Computed values

crystal	system	method	remark	result
Ti(C₂H₅)(CH₃)Cl₂ surface species on an Al₃Ti(110) slab with aluminum termination	-	optB88-vdW//rev-vdW-DF2	the same calculation in rev-vdW-DF2 missed its lab check	E_form using solid Ti and CH₄, HCl and H₂ gases as references -2.67 eV
the reactant complex of the gas-phase protolysis MoOCl4 + (CH3)2NNH2 → MoO(CH3N(CH3)NH)Cl3 + HCl	singlet	r²SCAN-D4//ωB97X-D3(BJ)	not checked against measurements	H_rel (298 K, separated reactants as zero) -76.7 kJ/mol
H at an interstitial site in amorphous In-Zn oxide (In:Zn = 5:1 at. ratio)	simulation cell of 174 atoms, sample ID 6, Fermi level at the conduction band bottom, energies vs. ½H₂	HSE06 (relaxed in HSE06)	a learned potential made the glass; not checked against measurements	E_f at the most stable site (q = +1) -1.62 eV; E_form at the most stable site (q = -1, hydride only for q = -1) 0.93 eV
underdense amorphous InGaZnO₄ of density 4.75 g/cm³	O atom (bonded to 2 Ga; to 2 Ga and 1 Zn without the defect; 2.36 Å from the defect) at an O vacancy holding one H (charge +1; as H on metal; the missing O was bonded to 1 In, 2 Ga and 1 Zn; nearest metals Ga at 1.9 Å, Ga at 2.2 Å, In at 2.3 Å, Zn at 2.5 Å and Ga at 3.0 Å)	r2SCAN	not checked against measurements; a learned potential made the glass; without the cell's charged background, about 0.2 eV higher per unit of positive charge; with the core hole its sign may differ	O 1s XPS binding energy shift (initial-state approximation) referenced to the mean of all O sites in the defect-free film -0.98 eV; initial-state chemical shift of the O 1s XPS binding energy from the same atom's defect-free value -0.30 eV